DFT results

Within hybrid DFT (HSE06), rhombohedral Zn₂CdBe₂S₅ in R3m, #160 (+3% equibiaxial strain in (112̄0)) (remark: without LO-TO splitting) is found to have a maximum zone-center phonon frequency (no LO-TO splitting) of 610 1/cm.
Sc2FeCuCo4C2 in I4/mmm (at 2 GPa) was studied in hybrid DFT (HSE06) (remark: without LO-TO splitting), where its maximum zone-center phonon frequency (no LO-TO splitting) equals 749 1/cm.
Mg3Pt2Au in P4/mmm (-0.75% biaxial strain in the (110) plane) was studied in PET-OMAD-S (machine-learned potential) (remark: without LO-TO splitting), where its maximum zone-center phonon frequency (no LO-TO splitting) equals 314 1/cm.
trigonal ZrIn₂F₆ in P3̄m1, #164 (-2.4% equibiaxial strain in (0001)) was studied in optB88-vdW (remark: without LO-TO splitting), where its maximum zone-center phonon frequency (no LO-TO splitting) equals 560 1/cm.
Sb2AlAs3 in P-3m1 was studied in DFT (PBEsol) (remark: without LO-TO splitting), where its maximum zone-center phonon frequency (no LO-TO splitting) equals 226 1/cm.
tetragonal Ga₂CaTe₄ in P4̄2m, #111 was studied in PET-OMat-S (machine-learned potential) (remark: without LO-TO splitting), where its maximum zone-center phonon frequency (no LO-TO splitting) equals 223 1/cm.
tetragonal Ca₂Sr₂Sb₂S in I4/mmm, #139 was studied in rev-vdW-DF2 (remark: without LO-TO splitting), where its maximum zone-center phonon frequency (no LO-TO splitting) equals 414 1/cm.
Within DFT (r2SCAN), hexagonal PdPtLa₂P₂ in P6̄m2, #187 ((0001)-plane biaxial strain: +2%, cell clamped out of plane) (remark: without LO-TO splitting) is found to have a maximum zone-center phonon frequency (no LO-TO splitting) of 238 1/cm.